Simulation summary

DFT-PBEsol gives Pd₅CdSe (space group No. 123) a formation energy per atom of -0.30 eV per atom.
rSCAN predicts that LiAg₃ (space group No. 194) (remark: doubtful) has a mean density of states in a window of roughly ±0.2 eV centred on E_F of 0.292 states/eV per atom.